Simulation summary

half-Heusler LiMgSb (F-43m, no. 216) | DFT-r2SCAN | total magnetic moment per atom: 0.0 Bohr magnetons per atom
titanium nitride bromide (R-3m, no. 166) | r2SCAN+D4 | CBM effective mass: 1.26 m_e